Calculated properties

Crystal, Symmetry, Case, Theory, Remark, Result, measured
rock-salt TiN, Fm-3m, -3.6% uniaxial strain along [111], GFN1-xTB (tight binding), without LO-TO splitting, highest Γ-point phonon frequency 300 cm^-1, -
Mo2HfSe5Te, -, sheet, PW91, -, density of states N(E) averaged over approximately E_F ± 0.2 eV 0.250 states/eV per atom, -
Ti2NbN3, Cmmm, -, DFT (LDA), doubtful: it includes the strain energy of another functional's geometry, formation energy from the elements -1.91 eV atom⁻¹, -
LiGeTaO5, C2/c, "+2.4% strain along [010], no Poisson relaxation", DFT-PBEsol, doubtful, CBM effective mass 1.05 m_0, -
Sn4S2TeSe, Pm, +1.2% isotropic strain within the (001) plane, HSE06@PBE, "doubtful: the step to a band edge, which was taken from another method's bands, may not hold here", computed lowest direct band-gap energy E_dir 1.200 eV, -
Si3Ge5, P-43m, -, PET-OMat-S (machine-learned potential), -, softest optical mode frequency at q = 0 (negative if unstable) 89.54 cm^-1, -
EuH2 (europium dihydride), Pnma, -, DFT (r2SCAN), doubtful: it includes the strain energy of another functional's geometry, formation energy from the elements -0.70 eV atom⁻¹, -
SiNb2N3, P-3m1, -3.6% isotropic strain within the (0001) plane, LAK, -, density of states N(E) averaged over approximately E_F ± 0.4 eV 0.274 states/eV per atom, -
alpha-manganous sulfide, Fm-3m, -1.2% isotropic strain within the (001) plane, revPBE, not the ground state, net magnetic moment μ 2.25 μB/atom, -
La2S3, Pnma, +1% biaxial strain in the (001) plane, DFT-PBE, -, computed band-gap energy 0.91 eV, unstrained La2S3 (phase not stated): band gap = 2.91 eV
PbGeCSi, P3m1, -1.2% isotropic strain within the (0001) plane, DFT-PBEsol, -, strain-induced change in total energy 3.818 meV per atom; ⟨σ_∥⟩ (tension positive) -2.516 GPa, -
BAs (boron monoarsenide), -, sheet, DFT-PBEsol, -, computed band-gap energy 0.74 eV, -
PbHfGe2, P-4m2, -, DFT-PBEsol, -, density 7.393 g/cm³; nearest-neighbor distance averaged over all atoms 2.655 Å; unit-cell parameter a 4.425 Å; c lattice constant 6.091 Å; average Hf-site bond length (4 nearest neighbors) 2.622 Å, -
AgCu2Ti3, Pmmn, -, PW91, -, formation energy from the elements -0.09 eV atom⁻¹, -
Pt2Pd2GeSi3, Pm, -, PET-OMat-S (machine-learned potential), -, mean atomic volume 15.6 Å^3/atom, -
zinc blende magnesium selenide, F-43m, -, DFT-PBE, -, Voigt–Reuss–Hill shear modulus 16.23 GPa; modulus of elasticity (Hill average) 43.48 GPa; C11 57.57 GPa; C12 39.01 GPa; C44 23.59 GPa, -